DFT results

Within HSE06 on r²SCAN geometries, a Zn atom (neighbours O at 1.87, 1.91 and 1.99 Å; H at 1.74 Å; nearest metal Ga at 2.98 Å; 1.74 Å from the defect) at an O vacancy holding two H (charge +2; as one H on metal and a hydroxyl; the missing O was bonded to 2 In and 2 Zn; nearest metals Zn at 1.8 Å, In at 2.1 Å, In at 2.4 Å, Zn at 3.0 Å and Ga at 3.4 Å) in a-InGaZnO (In:Ga:Zn = 1:1:2) (remark: such values missed their lab check; a learned potential made the glass; the sign means little, as η is near 1) is found to have a quadrupole coupling C_Q of ⁶⁷Zn of 19.8 MHz and a field-gradient asymmetry η of 0.95.
The reaction PH2* → PH* + H* (decomposition of an adsorbed fragment; the group's H moves to a surface Si atom that is three or more bonds from its site, and its P atom bonds to a surface Si atom that is two bonds from its site) at the two atoms of one dimer (Si-PH2 and Si-H) on otherwise clean Si(001)-2×1, with one C atom just under the site (2.36 nm² cell) was studied in transition-state theory on RPBE//r²SCAN+rVV10 (remark: r2SCAN+rVV10 missed its lab check on barriers), where its log10 of the rate constant of crossing the barrier in s⁻¹ (from an intermediate, 400 °C) equals 7.8, its log10 of the rate constant of crossing the barrier in s⁻¹ (from an intermediate, 600 °C) equals 9.0, its log10 of the rate constant of crossing the barrier in s⁻¹ (from an intermediate, 800 °C) equals 9.7 and its log10 of the rate constant of crossing the barrier in s⁻¹ (from an intermediate, 1000 °C) equals 10.3.
interstitial N at the coherent interface of C54 TiSi2(001) with O-terminated α-quartz SiO2(0001) (one solute atom per 0.59 nm², matched at 1:1 surface cells, rotated by 0.1°, SiO2 strained by -2.9% and -3.4%, with a the shortest axis and c the longest) was studied in RPBE (remark: the same calculation in r2SCAN missed its lab check; an idealized interface, with no sites tried inside the SiO2; the conductor would break within itself first; the fracture surfaces are metastable; the bare oxygen-rich face may have a lower form), where its Rice-Wang change in the work of separation per solute atom (negative if embrittling) (solute on the TiSi2 fracture surface) equals 0.11 eV.
Within r²SCAN+rVV10, W(CO)6 on Si0.5Ge0.5(100) where every dimer has OH on its Si atom and H on its Ge atom, these alternating sides along the row (coverage 0.82 per nm², intact) (remark: one random arrangement of the alloy) is found to have a shortest hydrogen bond (O-H···O, from the surface's H to the acceptor) of 2.24 Å.
wz-AlN:Ga,La with 8.33% Ga and 8.33% La as percentages of all cation sites (stress-free, one quasi-random Al40Ga4La4N48 cell, single domain) was studied in HSE06 hybrid DFT (remark: not checked against measurements), where its elastic constant C11 equals 334 GPa, its elastic constant C12 equals 134 GPa, its elastic constant C13 equals 109 GPa, its elastic constant C33 equals 333 GPa and its elastic constant C44 equals 93 GPa.
A Ga atom (bonded to 4 O; 2.83 Å from the defect) at interstitial H (charge -1; as a hydroxyl; nearest metals Ga at 2.4 Å, In at 2.6 Å, In at 2.8 Å, Ga at 2.8 Å and In at 2.8 Å) in a-InGaZnO4 (low density, 5.53 g/cc) was studied in r2SCAN meta-GGA (remark: such values missed their lab check; a learned potential made the glass; the structure isn't a minimum in HSE06; metals trap two of the electrons, and in HSE06 such forms are almost never as stable as charge +1; includes a lasting rearrangement of the glass), where its quadrupole coupling C_Q of ⁷¹Ga equals -10.6 MHz and its field-gradient asymmetry η equals 0.28.
Within scalar-relativistic r²SCAN, an isolated pair of neutral H and Se atoms (lowest electronic state found, spin-unrestricted) is found to have an expectation value of S² (0.25 Å apart) of 0.75, an expectation value of S² (0.3 Å apart) of 0.75, an expectation value of S² (0.35 Å apart) of 0.75, an expectation value of S² (0.4 Å apart) of 0.75, an expectation value of S² (0.45 Å apart) of 0.75 and an expectation value of S² (0.5 Å apart) of 0.75.
Within DFT (PBEsol), F on O's site in a stack of orthorhombic Hf0.5Zr0.5O2 between W(001) electrodes with 6.0 more O per nm² (2.4 Å from the electrode's outer plane at interface 1, at a site bonded to 1 W + 2 Zr, 7.5×10¹³ per cm²) (remark: one site in one model; only its sign was checked against measurements) is found to have a shift of the electron barrier (positive if the effective work function rises) of -0.06 eV.
Within r²SCAN+rVV10, WCl5 adsorption on TiN(111) carrying a complete O overlayer in the positions of the next N plane (coverage 1.08 per nm², intact) (remark: an idealized termination; at best metastable, as a reacted form is lower in r2SCAN+rVV10) is found to have a net Bader charge on the adsorbate of 0.03 e, a work function change on adsorption of 0.03 eV and a magnitude of the adsorbate's Hirshfeld spin moment of 0.97 μB.
An O atom (bonded to 1 In, 1 Ga and 2 Zn; 2.96 Å from the defect) at interstitial H (charge -1; as H on metal; nearest metals Zn at 1.7 Å, Zn at 1.7 Å, In at 2.5 Å, Ga at 3.0 Å and Zn at 3.2 Å) in a-InGaZnO (In:Ga:Zn = 2:1:1) was studied in r2SCAN meta-GGA (remark: not checked against measurements; a learned potential made the glass; usually not the lowest form at this charge; without the cell's charged background, about 0.2 eV higher per unit of positive charge; with the core hole its sign may differ), where its initial-state O 1s binding-energy shift (relative to its element's mean in the defect-free film) equals -0.07 eV and its initial-state O 1s binding-energy shift (relative to the same atom without the defect) equals 0.02 eV.
Within PBE0-D3(BJ)/SMD//B3LYP-D4 with no outer waters, the aqueous-phase conversion of [MoOF4(H2O)]⁻ to [MoF5(OH)]⁻ by HF with release of H2O (remark: not checked against measurements, and ωB97M-V/SMD's mean absolute error on binding constants is 8.1 log units) is found to have a log10 of the equilibrium constant at 25 °C of -8.7.
an unsupported 5-cation-layer slab model of the (0001) surface of α-Ga2O3 (corundum, R-3c) (indexed on a 5.0 × 5.0 × 13.4 Å cell, bare) was studied in r²SCAN+rVV10 (remark: not checked against measurements; the k-mesh can miss a band edge), where its electron affinity (from the bulk band edge, mean of both faces) equals 3.75 eV.